DFT results

We ran LDA on potassium calcium niobium oxide (KCaNb2O6) in Cmmm, #65 (remark: doubtful: it includes the strain energy of another functional's geometry) and found that its formation energy from the elements is -3.15 eV per atom.
When Sn2HfSiO8 in Pmmn, #59 is calculated with MACE-MPA-0 (machine-learned potential), the formation energy from the elements is -2.45 eV per atom.
We ran PBEsol on magnesium copper zinc oxide (MgCu2ZnO4) in C2, #5 and found that its formation energy from the elements is -1.28 eV per atom.
When Hg5CdS5Se in P3m1, #156 is calculated with PET-OMAD-S (machine-learned potential), the formation energy from the elements is -0.26 eV per atom.
We ran PBEsol on ordered Cs0.75K0.25O2 in C2, #5 and found that its formation energy from the elements is -0.85 eV per atom.
When yttrium nickel telluride (Y5NiTe4) in I4/m, #87 is calculated with HSE06, the formation energy from the elements is -1.32 eV per atom.
We ran HSE06 on iridium tin telluride (IrSnTe4) in C2, #5 (remark: doubtful: it includes the strain energy of another functional's geometry) and found that its formation energy from the elements is -0.27 eV per atom.
We ran SevenNet-0 (machine-learned potential) on nickel magnesium silicide (Ni12MgSi3) in P4/mmm, #123 and found that its formation energy from the elements is -0.36 eV per atom.
We ran PET-MAD-S 1.6 (machine-learned potential) on K3NaCl8F4 in I4/mmm and found that its formation energy from the elements is -1.52 eV per atom.
When potassium gold hafnium telluride (K2Au2HfTe4) in C222, #21 is calculated with WC (remark: doubtful: it includes the strain energy of another functional's geometry), the formation energy from the elements is -0.55 eV per atom.
We ran LAK on HfZr2NbO8 in I4/mmm (remark: doubtful: it includes the strain energy of another functional's geometry) and found that its formation energy from the elements is -3.44 eV per atom.
We ran BLYP on CrW2S4Se2 in P3m1, #156 (remark: doubtful: it includes the strain energy of another functional's geometry) and found that its formation energy from the elements is -0.70 eV per atom.
We ran MACE-MPA-0 (machine-learned potential) on the Co-Ni-Cu compound CoNi3Cu4 in P4mm, #99 and found that its formation energy from the elements is 0.02 eV per atom.
When VRb2SeCl5 in I4mm, #107 is calculated with HSE06, the formation energy from the elements is -1.46 eV per atom.
We ran PBEsol on the Ta-Ti-Pt compound TaTi5Pt2 in P-4m2, #115 and found that its formation energy from the elements is -0.66 eV per atom.
When the Ir-Ag compound Ir8Ag in I4/mmm, #139 is calculated with rSCAN (remark: doubtful: it includes the strain energy of another functional's geometry), the formation energy from the elements is 0.39 eV per atom.